Computed values

We ran PET-MAD-S 1.6 (machine-learned potential) on SnHg$_2$GeAs$_2$P$_2$ in C2, monoclinic and found that its polycrystalline transverse sound velocity is 2.086 km s⁻¹ and its θ$_D$ from elastic constants is 236.2 K.

We ran HSE06 on NiBa in P6$_3$/mmc, hexagonal and found that its atomic volume is 27 Å^3/atom.

We ran r2SCAN on TaNbMo2P4 in Pmm2 and found that its unit cell dimension a is 3.281 angstrom, its b is 6.490 angstrom, its unit-cell parameter c is 5.687 angstrom, its volumetric mass density is 8.085 g/cm3 and its average nearest-neighbour interatomic distance is 2.486 angstrom.

When CsTlIn2Cl4 in P2/m is calculated with r2SCAN, the volumetric mass density is 4.171 g/cm3, the average nearest-neighbour interatomic distance is 3.230 angstrom, the unit cell dimension a is 8.002 angstrom, the b is 4.656 angstrom, the unit-cell parameter c is 8.044 angstrom and the conventional unit cell angle β is 109.7 degrees.

We ran PBEsol on SnPbSSe in Cm, monoclinic and found that its polycrystalline transverse sound velocity is 1.617 km s⁻¹ and its θ$_D$ from elastic constants is 181.9 K.

When BaLu2S4 in Fd-3m is calculated with r2SCAN+D3(BJ)-ATM, the CBM effective mass is 0.52 mₑ.

When Al$_6$PdCuSr$_2$ in Amm2, orthorhombic is calculated with PET-MAD-S 1.6 (machine-learned potential), the atomic volume is 21 Å^3/atom.

We ran vdW-DF on Sr2AgMg in Amm2 and found that its D(E) averaged from about 0.2 eV below to about 0.2 eV above E$_F$ is 0.692 states/eV per atom and its average Fermi velocity is 4.454 10⁵ m/s.

When Al$_2$Ga$_2$As$_3$Sb in R3m, rhombohedral is calculated with PBEsol, the frequency of the lowest Γ-point optical mode (negative values denote imaginary frequencies) is 43.51 1/cm, the average κ$_L$ at 300 K is 23.38 W/(m·K), the 300 K lattice thermal conductivity (LTC) transverse to the c axis is 27.70 W/(m·K) and the lattice thermal conductivity (κ$_{xx}$ + κ$_{yy}$ + κ$_{zz}$)/3 at 300 K with one isotope per element is 23.69 W/(m·K).

When Zr$_3$Te in Pm$\bar{3}$m, cubic (on the lattice of Ti3Te) is calculated with r2SCAN, the D(E) averaged from about 0.2 eV below to about 0.2 eV above E$_F$ is 0.975 states/eV per atom, the Drude ħω_p (rms average over x, y and z) is 6.285 eV and the orientationally averaged ρλ figure of merit is 6.912 10⁻¹⁶ Ω m².

When Cd$_4$ZnSe$_5$ in I$\bar{4}$, tetragonal is calculated with PBEsol, the C$_{13}$ is 47.56 GPa, the C$_{33}$ is 68.34 GPa, the C$_{44}$ is 25.13 GPa, the VRH Poisson's ratio is 0.354, the polycrystalline longitudinal elastic wave velocity v$_l$ is 3.716 km s⁻¹ and the polycrystalline transverse sound velocity is 1.765 km s⁻¹.

We ran PBEsol on bct In (+3% biaxial strain in the (100) plane, other dimensions held) (remark: doubtful) and found that its elastic strain energy is 13.91 meV/atom.

We ran HSE06 on Mn$_2$B$_2$Si in Cmmm, orthorhombic (-2.4% biaxial strain in the (001) plane, other dimensions held) (remark: without LO-TO splitting) and found that its maximum zone-center phonon frequency (no LO-TO splitting) is 1042 1/cm.

When GaAl$_2$In$_3$Sb$_6$ in P31m, trigonal (+1.5% biaxial strain in the (0001) plane) is calculated with HSE06, the computed direct band gap is 0.648 eV, the elastic strain energy is 4.840 meV/atom and the mean in-plane stress (negative in compression) is 1.579 GPa.

When WMo$_3$SSe$_7$ in Pm, monoclinic is calculated with mTASK, the computed direct band gap is 1.312 eV.

When HgCuInSiS$_4$ in I$\bar{4}$, tetragonal is calculated with PET-MAD-S 1.6 (machine-learned potential), the formation energy from the elements is -0.4 eV/atom.

We ran PBEsol on Zn$_2$Cd$_2$BeTe$_5$ in Imm2, orthorhombic and found that its K$_0$ is 48 GPa.

When LaBN2 in R-3m is calculated with LDA (remark: doubtful), the harmonic average of the effective mass of holes over crystal directions is 0.817 mₑ.

As measured, V2O3 (R-3c) has an ordered moment of 1.2 μB (for V). When karelianite (V$_2$O$_3$) is calculated with PBEsol, the D(E) averaged from about 0.2 eV below to about 0.2 eV above E$_F$ is 0.305 states/eV per atom, the spin polarisation near the Fermi level is 22.86 % and the highest spin moment of any atom is 0.863 μB.

We ran PBEsol on MgGeBi2 in I-42d and found that its atomic volume is 34 Å^3/atom.

When Al$_4$GeO$_8$ in C2/m, monoclinic is calculated with SevenNet-l3i5 (machine-learned potential), the K$_0$ is 168 GPa.

When Ga$_4$Co$_3$Mn in P4/mmm, tetragonal is calculated with rVV10, the magnetic moment is 0.3 Bohr magnetons per atom.

We ran LDA on TiP$_2$O$_6$F$_2$ in P$\bar{3}$, trigonal and found that its K$_0$ is 44 GPa.

We ran r2SCAN on K$_2$GeBr$_4$ in C2/m, monoclinic (-1% biaxial strain in the (001) plane) and found that its frequency of the lowest Γ-point optical mode (negative values denote imaginary frequencies) is -64.95 1/cm, its mean electronic dielectric constant ε$_∞$ is 3.768 and its directionally averaged long-wavelength refractive index is 1.941.